Computed values

formula, symmetry, system, functional, maximum spin magnetic moment on a single atom [Bohr magnetons]
Ti2VO5, C2/c, -, r2SCAN+D3(BJ), 1.990
vanadium dioxide, Cmcm, "(010) surface plane, slab thickness = 10.4 Å", HSEsol, 1.395